Simulation summary

compound	space group	method	result
monoclinic AuNbPd2	Pm, no. 6	DFT (r2SCAN)	mean Bader basin volume (Nb) 13.0 Å³; mean Bader basin volume (Pd) 16.2 Å³; mean Bader basin volume (Au) 18.3 Å³
cubic Na3S3Sb	P213, no. 198	DFT (r2SCAN)	mean Bader basin volume (Na) 9.8 Å³; mean Bader basin volume (Sb) 25.9 Å³; mean Bader basin volume (S) 35.8 Å³
tetragonal CaLaPd5Sb2	P4/mmm, no. 123	DFT (r2SCAN)	mean Bader basin volume (Ca) 12.3 Å³; mean Bader basin volume (La) 23.5 Å³; mean Bader basin volume (Pd) 20.8 Å³; mean Bader basin volume (Sb) 23.0 Å³
triclinic CuNdO8W2	P-1, no. 2	DFT (r2SCAN)	mean Bader basin volume (Nd) 17.1 Å³; mean Bader basin volume (Cu) 14.8 Å³; mean Bader basin volume (W) 9.2 Å³; mean Bader basin volume (O) 14.1 Å³
rhombohedral CsF6K2Pu	R3, no. 146	r2SCAN+U	mean Bader basin volume (Cs) 37.9 Å³; mean Bader basin volume (K) 20.2 Å³; mean Bader basin volume (Pu) 20.1 Å³; mean Bader basin volume (F) 19.0 Å³
monoclinic Br5InPbSn	C2/c, no. 15	r2SCAN+rVV10	mean Bader basin volume (Pb) 25.8 Å³; mean Bader basin volume (In) 33.5 Å³; mean Bader basin volume (Sn) 25.1 Å³; mean Bader basin volume (Br) 38.9 Å³
orthorhombic Ca2F8GaNa	Cmmm, no. 65	DFT (r2SCAN)	mean Bader basin volume (Na) 8.7 Å³; mean Bader basin volume (Ca) 11.9 Å³; mean Bader basin volume (Ga) 6.5 Å³; mean Bader basin volume (F) 16.3 Å³
Bi2ScInO6	R3	DFT (r2SCAN)	mean Bader basin volume (Bi) 19.0 Å³; mean Bader basin volume (Sc) 8.6 Å³; mean Bader basin volume (In) 11.8 Å³; mean Bader basin volume (O) 13.8 Å³